DFT results

Within r²SCAN with HSE06 band edges, the largely disordered Ba₃Ca–a-HfO₂ interface, interfacial oxygen 4.5 nm⁻² (remark: a learned potential made the glass; doubtful) is found to have a hole barrier of 4.726 eV.
Within r²SCAN with HSE06 band edges, the Sb₃Ir–a-Al₂O₃ interface (remark: a learned potential made the glass; doubtful) is found to have a hole barrier of 3.638 eV.
Within r²SCAN+rVV10, Cmcm ZrSi2(001) on Ia-3 Gd2O3(110) (remark: this method failed a lab check: work of separation) is found to have a work of separation of 1.46 J/m².
P63/mmc Ti(0001) on R-3m As(0001) was studied in r²SCAN+rVV10, where its work of separation equals 2.86 J/m², its shortest distance across equals 2.47 Å and its contact potential equals 0.39 eV.
Within r²SCAN+rVV10 with HSE06 band edges, Ni(111) on CuAlO2(01−12) (delafossite structure) is found to have an electron barrier of 1.86 eV.
the Cr(110)/1L-WSe₂ contact was studied in r²SCAN+rVV10 with HSE06 band edges (remark: this method failed a lab check: a barrier's change between two contacts, against spectra), where its electron barrier equals 0.759 eV and its hole barrier equals 0.99 eV.
Within dielectric-dependent PBE0, amorphous Al0.5Zr0.5O1.27N0.32 on monolayer MoTe2 (remark: a learned potential made the glass; this method failed its lab check) is found to have a calculated insulator gap of 4.921 eV.
Within r²SCAN+rVV10, a PtTe₂(0001) [P3̄m1]/TiSb₂(112) [I4/mcm] junction is found to have a work of separation of 0.75 J/m², a shortest distance across of 2.82 Å and a contact potential of 0.00 eV.
the junction between InAs₁₋ₓPₓ (x = 0.75) and InₓAl₁₋ₓP (x = 0.9375), (001) orientation, at the in-plane lattice constant of InP was studied in HSE06 + spin-orbit coupling, where its electron barrier from the first layer into the second equals 0.200 eV, its hole barrier from the first layer into the second equals 0.190 eV, its calculated first layer's gap equals 1.094 eV and its calculated second layer's gap equals 1.483 eV.
Tl on AlP(110) was studied in DFT-r2SCAN, where its interface energy equals 1.01 J/m².
Within r²SCAN+rVV10, a BaF₂(110) [Fm3̄m]/TiAl(001) [P4/mmm] junction (remark: an idealized interface; this method failed its lab check) is found to have an inverse interface capacitance with frozen ions of -8.2 m²/F and an added equivalent oxide thickness with frozen ions of -2.8 Å.
a TiH₂(101) [I4/mmm]/WTe₂(001) [Pmn2₁] junction was studied in r²SCAN+rVV10, where its work of separation equals 0.53 J/m², its shortest distance across equals 2.60 Å and its contact potential equals -0.47 eV.